Relaxed structures from a DFT study of the recoil ejection of H from the surface of initially bare Ge(100), with buckled dimers (p(2×2)), then modified (added HCl: 0.8 per nm²)

They can include metastable forms, forms that only their symmetry keeps from distorting, and reference structures, such as a clean host or a free molecule. Many lattices were held, and may come from another functional. Learned potentials proposed many of the starting structures, and made any amorphous part.

A slab (1 Cl, 56 Ge and 17 H atoms), relaxed in PBEsol with the first 32 atoms held:
74
Lattice="11.3135 0 0 0 11.3135 0 0 0 25.3" pbc="T T F"
H 3.683 0.842 2.007
H 9.322 0.855 2
H 4.815 1.974 2.007
H 10.459 1.992 2
H 0.855 3.665 2
H 6.498 3.683 2.007
H 1.992 4.802 2
H 7.63 4.815 2.007
H 3.665 6.511 2
H 9.34 6.498 2.007
H 4.802 7.649 2
H 10.472 7.63 2.007
H 0.842 9.34 2.007
H 6.511 9.322 2
H 1.974 10.472 2.007
H 7.649 10.459 2
Ge 2.828 0 2.938
Ge 8.485 0 2.938
Ge 0 2.828 2.938
Ge 5.657 2.828 2.938
Ge 2.828 5.657 2.938
Ge 8.485 5.657 2.938
Ge 0 8.485 2.938
Ge 5.657 8.485 2.938
Ge 1.414 1.414 4.353
Ge 7.071 1.414 4.353
Ge 4.243 4.243 4.353
Ge 9.899 4.243 4.353
Ge 1.414 7.071 4.353
Ge 7.071 7.071 4.353
Ge 4.243 9.899 4.353
Ge 9.899 9.899 4.353
Ge -0.001 0.001 5.778
Ge 8.522 2.792 5.774
Ge 2.79 2.868 5.771
Ge 0.013 5.647 5.769
Ge 5.642 5.672 5.774
Ge 2.878 8.436 5.78
Ge 8.445 8.523 5.772
Ge 5.667 11.3 5.769
Ge 4.23 1.433 7.107
Ge 7.084 4.23 7.111
Ge 9.881 7.084 7.108
Ge 1.444 9.871 7.129
Ge 9.918 1.396 7.274
Ge 1.408 4.273 7.277
Ge 4.264 7.049 7.304
Ge 7.041 9.906 7.277
Ge 2.833 0.013 8.53
Ge 5.626 2.854 8.499
Ge 8.461 5.688 8.5
Ge 11.301 8.481 8.529
Ge 0.023 2.816 8.727
Ge 8.497 11.291 8.727
Ge 2.836 5.641 8.775
Ge 5.673 8.477 8.775
Ge 7.009 1.462 10.047
Ge 9.851 4.302 10.048
Ge 1.572 1.469 10.132
Ge 4.234 4.081 10.114
Ge 7.232 7.079 10.114
Ge 1.482 7.243 10.125
Ge 9.845 9.741 10.132
Ge 4.07 9.83 10.125
Ge 4.845 0.702 10.908
Ge 10.61 6.467 10.908
Ge 0.701 10.613 10.879
Ge 7.867 3.445 11.248
Ge 6.092 5.221 11.273
Ge 3.234 2.449 11.776
Ge 8.865 8.079 11.776
Ge 2.381 8.932 11.772
H 5.823 5.491 12.788
Cl 8.45 2.862 13.295

A slab (1 Cl, 56 Ge and 17 H atoms), relaxed in RPBE with the first 32 atoms held:
74
Lattice="11.3135 0 0 0 11.3135 0 0 0 25.3" pbc="T T F"
H 3.683 0.842 2.007
H 9.322 0.855 2
H 4.815 1.974 2.007
H 10.459 1.992 2
H 0.855 3.665 2
H 6.498 3.683 2.007
H 1.992 4.802 2
H 7.63 4.815 2.007
H 3.665 6.511 2
H 9.34 6.498 2.007
H 4.802 7.649 2
H 10.472 7.63 2.007
H 0.842 9.34 2.007
H 6.511 9.322 2
H 1.974 10.472 2.007
H 7.649 10.459 2
Ge 2.828 0 2.938
Ge 8.485 0 2.938
Ge 0 2.828 2.938
Ge 5.657 2.828 2.938
Ge 2.828 5.657 2.938
Ge 8.485 5.657 2.938
Ge 0 8.485 2.938
Ge 5.657 8.485 2.938
Ge 1.414 1.414 4.353
Ge 7.071 1.414 4.353
Ge 4.243 4.243 4.353
Ge 9.899 4.243 4.353
Ge 1.414 7.071 4.353
Ge 7.071 7.071 4.353
Ge 4.243 9.899 4.353
Ge 9.899 9.899 4.353
Ge 11.309 0.005 5.835
Ge 8.514 2.8 5.826
Ge 2.797 2.859 5.828
Ge 0.014 5.646 5.825
Ge 5.642 5.671 5.83
Ge 2.868 8.446 5.835
Ge 8.454 8.517 5.828
Ge 5.668 11.299 5.825
Ge 4.233 1.423 7.226
Ge 7.081 4.233 7.23
Ge 9.89 7.081 7.226
Ge 1.435 9.879 7.248
Ge 9.91 1.403 7.375
Ge 1.411 4.267 7.379
Ge 4.259 7.054 7.403
Ge 7.046 9.902 7.379
Ge 2.832 0.012 8.705
Ge 5.622 2.851 8.67
Ge 8.463 5.691 8.671
Ge 11.302 8.482 8.705
Ge 0.025 2.812 8.878
Ge 2.835 5.64 8.928
Ge 5.673 8.479 8.928
Ge 8.501 11.288 8.878
Ge 1.57 1.472 10.347
Ge 7.015 1.459 10.252
Ge 4.226 4.083 10.332
Ge 9.854 4.297 10.253
Ge 7.231 7.087 10.332
Ge 1.482 7.236 10.343
Ge 9.841 9.744 10.347
Ge 4.077 9.83 10.344
Ge 4.851 0.709 11.192
Ge 10.603 6.462 11.192
Ge 0.708 10.605 11.155
Ge 7.885 3.427 11.526
Ge 6.084 5.23 11.539
Ge 3.193 2.489 12.068
Ge 8.825 8.12 12.068
Ge 2.422 8.889 12.064
H 5.763 5.551 13.041
Cl 8.524 2.789 13.581
